crystal  symmetry  system  theory  remark  result
Ru(acac)2(CO)2 adsorbed on Ru(0001) precovered with 1.9 acac per nm²  -  1.59 nm² cell, acac: acetylacetonate  optB88-vdW//rev-vdW-DF2  a rough estimate, and no saddle  energy for the molecule to squeeze through the adlayer, with the gas-phase molecule as zero -0.06 eV
splitting of cyclo[CH(SiI2)CHCHCHCH]* into cyclopentadienyl* and SiI2* on C54-type TiSi2(111) with Si termination  -  -  harmonic transition-state theory on optB88-vdW//rev-vdW-DF2  the same calculation in rev-vdW-DF2 missed its lab check on barriers  log10 of the forward rate constant in s⁻¹ at 200 °C 8.7; log10 of the forward rate constant in s⁻¹ at 300 °C 9.4; log10 of the forward rate constant in s⁻¹ at 400 °C 9.8
bare Cu(111) slab  -  HfCl4 adsorbed on a full inhibitor layer of methanethiol (bound by MeSH → CH3S* + ½ H2; 6.1 per nm²), 1.48 nm² cell, gas at 10 Pa  transition-state theory on optB88-vdW//r2SCAN+rVV10  not checked against measurements; the inhibitors move aside, over an unknown barrier; with estimated vibrations  log10 of the equilibrium fractional coverage by the intact molecule at 250 °C, ignoring reactions -4.7
amorphous HfO2 with 6.7 OH per nm²  -  MoCl5 adsorbed on a full inhibitor layer of acetic acid (bound by AcOH + OH* → C2H3O2* + H2O; 6.7 per nm²), 1.19 nm² cell  transition-state theory on optB88-vdW//r2SCAN+rVV10  not checked against measurements; one patch of a glass that a learned potential made; with estimated vibrations  kB T² d ln k_des/dT for molecular desorption at 400 °C 1.31 eV; log10 of the molecular desorption rate constant in s⁻¹ at 250 °C 6.4; log10 of the molecular desorption rate constant in s⁻¹ at 400 °C 9.2; log10 of the molecular desorption rate constant in s⁻¹ at 550 °C 11.0
gas-phase reaction NbH3Cp2 → NbH2Cp2 + H  -  -  RPBE//PBE0-D3(BJ)  not checked against measurements  enthalpy change for the reaction at 298 K 235.7 kJ mol⁻¹
InGaZnO4 in the amorphous phase  -  O atom (bonded to 4 Zn; 2.78 Å from the defect) at an O vacancy holding one H (charge -1; as H on metal; the missing O was bonded to 1 In, 1 Ga and 1 Zn; nearest metals Ga at 1.4 Å, In at 1.7 Å, Zn at 2.2 Å, Zn at 3.3 Å and In at 3.5 Å)  LAK on r2SCAN geometries  such values missed their lab check; a learned potential made the glass; metals trap two of the electrons, and in HSE06 such forms are almost never as stable as charge +1  C_Q(¹⁷O) 2.50 MHz
a Si dangling bond (backed by two Si and one O) near the interface of Al-doped HfO2/SiO2 on Si(001)  -  0.5 Å into the Si from interface 4, the lower (001) face of Si against SiO2  HSE06 hybrid DFT  one site in one model; this method failed its lab check  effective U for charge state 0 0.85 eV
bare NiSi(010) slab cut from the Pnma cell with b as its shortest edge  -  reaction Ru(tmm)(CO)3 → Ru(tmm)(CO)2* + CO* (Ru(tmm)(CO)3 = tricarbonyl(trimethylenemethane)ruthenium) at a full inhibitor layer of aniline (bound by aniline → C6H6N* + H*; 2.7 per nm²), less one molecule per cell,, 1.13 nm² cell, gas at 10 Pa  transition-state theory on optB88-vdW//r2SCAN+rVV10  not checked against measurements; from a constrained structure, not a true saddle; other bonds change too; the slab has a lower form; the top may be a constrained point on the way into the layer; with estimated vibrations  Arrhenius activation energy of the surface reaction starting from the adsorbed state at 250 °C 0.88 eV; log10 of the rate constant from the adsorbed state in s⁻¹ at 250 °C 2.8; log10 kr (reverse reaction, kr in s⁻¹) at 250 °C 1.8; log10(r_fwd / s⁻¹) per site at 250 °C, reverse reaction neglected -2.1
Al-terminated L10 TiAl(001) with a flat, clean surface  -  primitive surface cell  PBEsol + Boltzmann transport  the same calculation in r2SCAN missed its lab check on pure metals  complement of the specularity parameter, 1 - p (0 for specular scattering) 0.024; one surface's contribution to (ρ − ρ0)d in a thick film 0.28 μΩ cm nm; degree of diffuse electron scattering 1 - p without relaxation (0 when purely specular) 0.020; dρ/d(1/t) per surface in the thick-film limit for specularity parameter p = 0 11.65 μΩ cm nm
diamond cubic silicon  Fd-3m  substitutional rhodium atom, net spin 1 μB at charge 0 and 0 μB at charge -1  DD-r2SCAN  such values missed their lab check  E_rel (q = 0, from the q = -1 geometry) 0.18 eV; S (q = 0, from the q = -1 geometry) 11; effective mode energy in charge state 0, one-dimensional 0/-1 configuration coordinate 17 meV; E_rel (q = -1, from the q = 0 geometry) 0.18 eV; S (q = -1, from the q = 0 geometry) 10; effective mode energy in charge state -1, one-dimensional 0/-1 configuration coordinate 18 meV
NH2/HfSi(210) adsorption system (Si-terminated surface, crystal axes chosen so that b < c < a)  -  -  optB88-vdW//rev-vdW-DF2  the same calculation in rev-vdW-DF2 missed its lab check  energy of formation from NH3(g) and H2(g) -0.89 eV
H at the coincidence interface of Rh(111) with N-terminated TiN(111)  -  one solute atom per 1.00 nm², matched at 16:13 surface cells, rotated by 13.9°, TiN strained by -0.4% and -0.4%  r2SCAN meta-GGA  not checked against measurements; an idealized interface, with no sites tried inside the TiN; the host has moments that may be an artifact  ΔEFS of an interstitial solute, bulk Rh site to TiN fracture surface (negative if bound) -1.55 eV
acetic acid adsorbed on fluorinated β-Ga2O3(010), with 2.9 terminal F and 8.7 bridging F per nm²  -  coverage 0.73 per nm², intact  rev-vdW-DF2//r2SCAN+rVV10  not checked against measurements; the surface is metastable, as it has a lower form  E_ads (negative for stable adsorption) -1.61 eV
gallium nitride  P6_3mc  I1 stacking fault on (0001), repeated every 49 Å  r2SCAN meta-GGA  not checked against measurements  calculated bandgap narrowing 0.026 eV; valence band edge shift with respect to the perfect crystal 0.012 eV; conduction band minimum relative to that of the pristine bulk -0.014 eV
scandium-doped wurtzite AlN (41.7% of cation sites)  -  (0001) film at 0% biaxial strain, one quasi-random Al28Sc20N48 cell  r2SCAN meta-GGA  the same calculation in r2SCAN+rVV10 missed its lab check; functionals disagree widely  thickness coupling coefficient kt² 25.2 %
rearranged form of α-cristobalite SiO2(101) with NH2  -  recoil ejection of O from the surface, kick along the outward normal to the O atom, which has 2 O-Si bonds to the surface and lies 2.29 Å below the highest atom, 1.63 nm² cell at 0 K, one trajectory after a recoil of 12.33 eV  r2SCAN molecular dynamics  -  elevation of O relative to its starting height at an elapsed time of 4.52 fs 0.54 Å; elevation of O relative to its starting height at an elapsed time of 9.71 fs 1.07 Å; elevation of O relative to its starting height at an elapsed time of 15.21 fs 1.50 Å; elevation of O relative to its starting height at an elapsed time of 23.78 fs 2.02 Å; elevation of O relative to its starting height at an elapsed time of 34.28 fs 2.55 Å; elevation of O relative to its starting height at an elapsed time of 44.78 fs 3.01 Å
one K adatom on free-standing monolayer 1H-MoS2 with a 21.8° pentagon-heptagon tilt boundary containing Mo-Mo bonds  -  at the transition state for passing through  r2SCAN+rVV10  -  perpendicular distance from the mid-plane of the sheet 0.00 Å; Bader charge on the K atom 0.50 e; Hirshfeld moment on K 0.00 μ_B; net magnetic moment (spin) 1 μ_B; shortest K-Mo distance 2.40 Å; shortest K-S distance 2.69 Å
boron-doped germanium (Fd-3m) with a substitutional dopant concentration of 2.0×10²⁰ cm⁻³ (0.463 at.%)  -  periodic array of neutral dopants, at the undoped r2SCAN lattice, no spin-orbit coupling, conduction band edge taken at L  LAK on r2SCAN geometries  not checked against measurements  ΔE_VBM (doped minus undoped, host cores aligned) 0.020 eV; band-unfolding weight of the VBM state 100 %; B-projected weight of the valence-band edge 0.5 %; energy shift of the bottom of the conduction band on doping, with the cores of the host atoms lined up 0.008 eV; CBM spectral weight 100 %; B share of the CB edge 0.3 %
CH3CH2CH2 adsorbed on the (111) facet of NiSi2 with Si as the terminating layer  -  -  RPBE//rev-vdW-DF2  the same calculation in rev-vdW-DF2 missed its lab check  energy of formation from CH4(g) and H2(g) 1.77 eV
gas-phase reaction ZrF3 → ZrF2 + F  -  -  a collision-limit estimate on CCSD(T)//PBE0-D3(BJ)  not checked against measurements; a ground state's spin is unsure  log10 of an upper bound on the high-pressure rate constant in s⁻¹ at 200 °C -57.2; log10 of an upper bound on the high-pressure rate constant in s⁻¹ at 300 °C -44.3; log10 of an upper bound on the high-pressure rate constant in s⁻¹ at 400 °C -35.1
gas-phase dissociative electron attachment e⁻ + BMe2(OiPr) → BMe2⁻ + OiPr  -  -  r2SCAN-D4//ωB97X-D3(BJ)  not checked against measurements  0 K thermochemical limit for the reaction 5.69 eV
Ir(111) (clean surface)  -  C atom (bonded to 3 H and Si; one of 3 alike) of intact adsorbed SiMe3(OMe), coverage 0.98 per nm²  r2SCAN ΔSCF on r2SCAN+rVV10 geometries  not checked against measurements  core-level C 1s binding-energy shift (relative to C bonded to 3 H and Si in gaseous SiMe3(OMe), after adding the adsorbate-free surface's work function) -0.76 eV; initial-state part of the C 1s shift (relative to C bonded to 3 H and Si in gaseous SiMe3(OMe), after adding the adsorbate-free surface's work function) 1.28 eV; final-state (screening) part of the C 1s shift (relative to C bonded to 3 H and Si in gaseous SiMe3(OMe), after adding the adsorbate-free surface's work function) -2.04 eV
SiH2CH3* dissociation into CH3* and SiH2* on W(110)  -  -  non-spin-polarized r2SCAN+rVV10//rev-vdW-DF2 in VASP  the same calculation in rev-vdW-DF2 missed its lab check; these minima needn't be the lowest  intrinsic forward barrier from the minimum immediately before the transition state 0.319 eV; reverse activation barrier from the local minimum immediately after the transition state 0.911 eV
the gas-phase reaction Zr(NMe2)2 → Zr(NMe2) + NMe2  -  -  ωB97M(2)//PBE0-D3(BJ)  not checked against measurements; a ground state's spin is unsure  bond dissociation energy at 298 K (as an enthalpy) 378.4 kJ mol⁻¹